Computed values

Within a mean-field microkinetic model on rev-vdW-DF2 (worse than guessing on published processes), [RhCl(CO)₂]2 + N₂H₄ thermal ALD of Rh on an Rh(211) substrate (doses: 10 Pa for 2 s then 100 Pa for 10 s, with 5 s purges) (remark: this model missed its lab check; every site acts as a step edge in the model; the model has no sink for the precursor's carbon, so any that stays limits growth; no sign that the precursor is stable) is found to have a maximum ALD window temperature in a 50–400 °C scan of 200 °C.